When AlGaTi₄N₂ (P6̄m2) is calculated with HSE06 hybrid DFT, the D(E) averaged from about 0.4 eV below to about 0.4 eV above E_F is 0.323 states/eV per atom.

We ran r2SCAN meta-GGA on Au₂SrGe₂ (Fmmm) and found that its D(E) averaged from about 0.4 eV below to about 0.4 eV above E_F is 0.311 states/eV per atom.

We ran r2SCAN meta-GGA on a neutral Ge vacancy in TaGe2 (P3212) (27-atom cell) and found that its mean outward relaxation of the nearest neighbours around the defect is -0.049 Å and its largest host-atom relaxation distance is 0.234 Å.

When CuAg3Hg2Si2S8 (P1) is calculated with DFT (PBEsol), the volume per atom is 20.9 Å³ per atom.

We ran DFT-LDA on a neutral Cu monovacancy (6-fold site) in GaCu₄Y (Cmmm) (36 atoms/cell) and found that its D(E) averaged from about 0.4 eV below to about 0.4 eV above E_F is 0.498 states/eV per atom.

When CrMgRbBr₆ (112̄0) (P312) (10.0 Å thick) is calculated with r2SCAN meta-GGA, the theoretical bandgap is 1.33 eV.

When a neutral Au-on-Ag antisite in Au3Ag3Al2 (P-62m) (24-atom cell) is calculated with SOGGA, the D(E) averaged from about 0.4 eV below to about 0.4 eV above E_F is 0.220 states/eV per atom.

When V₂Ca₂SrO₈ (C2/m) is calculated with CAM-B3LYP, the theoretical bandgap is 8.33 eV.

When ordered In₀.₇₅Ga₀.₂₅Sb (Pm3̄m) is calculated with r2SCAN meta-GGA, the crystal density is 6.878 g cm⁻³, the average nearest-neighbour interatomic distance is 3.007 Å, the lattice parameter a is 6.015 Å, the mean bond length at the In site for 6-fold coordination is 3.007 Å and the mean bond length at the Ga site for 6-fold coordination is 3.007 Å.

We ran r2SCAN meta-GGA on the (11-20) surface of Pb3CdSnS5 (R3m) (8.2 Å film) and found that its EA is 3.14 eV.

When a neutral Co monovacancy (site 3 of 3) in ordered Ta₀.₅Nb₀.₅Co₂ (P6̄m2) (36-site supercell, all Δμ = 0 relative to the elemental phases) is calculated with r2SCAN+rVV10, the formation energy is 2.28 eV.

We ran r2SCAN meta-GGA on Sn substituting for Ga in Ga₂Mo₂C (P6₃/mmc) (sublattice concentration 1/16) and found that its substitution energy is 0.32 eV.

When GaSr₃O (Pm3̄m) is calculated with OFR2, the D(E) averaged from about 0.4 eV below to about 0.4 eV above E_F is 0.695 states/eV per atom.

We ran DFT (PBEsol) on a neutral In vacancy (site 1 of 2) in In3GaN4 (P-4m2) (32-atom cell) and found that its net spin magnetisation per cell is 2.917 μ_B and its highest spin moment of any atom is 0.586 μ_B.

When a neutral Zn vacancy in Ba3Mg4Zn4 (I-42m) (33-atom cell) is calculated with HSE12s, the D(E) averaged from about 0.4 eV below to about 0.4 eV above E_F is 0.717 states/eV per atom.

We ran DFT (PBEsol) on a neutral Sn monovacancy in SnMnLi₂Se₄ (I4̄) (32-site supercell, all Δμ = 0 relative to the elemental phases) and found that its formation energy is 3.93 eV.

We ran DD-PBE0 on Ga₄SeS₃Te₂ (Cm) and found that its theoretical bandgap is 2.93 eV.

We ran HSE06 hybrid DFT on Sn₃Au₃In (101̄1) (R3̄) (13.1 Å thick) (remark: doubtful: it includes the strain energy of another functional's geometry) and found that its specific surface energy is 0.33 J/m2.

When Cd substituting for Ga (site 7 of 7) in Ga₇P₂As₃Sb₂ (P1) (sublattice concentration 1/14) is calculated with r2SCAN meta-GGA, the substitution energy is 0.83 eV.

When a sheet of HfSTe (P2/m) (thickness of 4 layers) is calculated with r2SCAN+rVV10, the theoretical bandgap is 0.00 eV.

When Al substituting for B in Pd₂B (Pnnm) (sublattice concentration 1/8) is calculated with WC (remark: doubtful: it includes the strain energy of another functional's geometry), the substitution energy is 0.02 eV.

We ran r2SCAN+D3(BJ) on Ti substituting for Ga (site 2 of 3) in Ga₅InSb₆ (P2) (sublattice concentration 1/10) and found that its substitution energy is 0.90 eV.

We ran rev-vdW-DF2 on HfZrTiTe6 (Cm) and found that its D(E) averaged from about 0.2 eV below to about 0.2 eV above E_F is 0.373 states/eV per atom.

When the (11-20) surface of CsRbHCl (R3m) (9.1 Å film) is calculated with r2SCAN meta-GGA, the IP is 3.71 eV.